First-principles data

When C6H8F4Hg2N2 (space group P-1) is calculated with rVV10, the ΔE_f is -0.51 eV atom⁻¹.
When InSeS (space group P21/c) is calculated with PET-MAD-S 1.6 (machine-learned potential), the ΔE_f is -0.54 eV atom⁻¹.
We ran r²SCAN on LaFeC2 (space group Cc) and found that its ΔE_f is -0.24 eV atom⁻¹.
When SbSe2 (space group C2/m) (initialized in the C2/m phase) is calculated with HSE06+D3(BJ) (remark: doubtful: it includes the strain energy of another functional's geometry), the ΔE_f is -0.22 eV atom⁻¹.
When Ba4SbTe2Cl (space group I4/mmm) is calculated with SG4, the ΔE_f is -1.65 eV atom⁻¹.
When Sc3CoIn3Ge2 (space group P-62m) is calculated with PET-OMat-S (machine-learned potential), the ΔE_f is -0.49 eV atom⁻¹.
We ran BEEF-vdW on W4CoGaS8 (space group F-43m) (remark: doubtful: it includes the strain energy of another functional's geometry) and found that its ΔE_f is -0.53 eV atom⁻¹.
We ran MACE-MPA-0 (machine-learned potential) on RuIrCo6 (space group Pmm2) and found that its ΔE_f is 0.07 eV atom⁻¹.